DFT results

When RbCa(CO3)F [P-6m2] is calculated with DFT (r2SCAN), the electron effective mass is 0.58 mₑ.